{"compound": "tetragonal Cr3B2", "space_group": "P4/mbm", "method": "PBE", "modulus of rigidity [GPa]": 202, "E-modulus [GPa]": 496}